{"compound": "monoclinic C4H3BrN2", "space_group": "P21/c", "system": "pressure: 4 GPa", "method": "DD-PBE0", "calculated band gap Eg [eV]": 5.2}
{"compound": "tetragonal Fe3CoPd2Ni6", "space_group": "P4mm", "method": "HSEsol", "calculated band gap Eg [eV]": 0.0}
{"compound": "tetragonal HgWO4", "space_group": "I41/a", "method": "DFT-HSE06", "calculated band gap Eg [eV]": 3.5}
{"compound": "Cs2NaSbO4", "space_group": "I-4", "system": "at 0.5 GPa", "method": "DFT-HSE06", "calculated band gap Eg [eV]": 4.5}